First-principles data

- 2H-WSe2, Se-site N paired with W-site Nb, 2H polytype, at the measured lattice, charge 0, Cs symmetry: r2SCAN interatomic distance d_N–W from the defect N, averaged over 2 adjacent W atoms 1.987 angstrom, total magnetic moment (spin contribution) 0 μB